crystal  system  method  Ge-Ge distance (bond to the leaving group) [Å]  Ge-F distance (new bond) [Å]  angle between the new bond and the bond to the leaving group [degrees]
the third intermediate in the aqueous cleavage of the Ge-Ge bond of Ge(OH)-Ge at a corner of a ten-atom cage cut from germanium and capped with H, as on a (111) face (a cluster model of germanium) by HF2⁻  3 further explicit waters, etchant at 1 mol/L, associative path; at this point: with the bond broken and a new group on the center  B3LYP-D4/C-PCM  3.878  1.842  171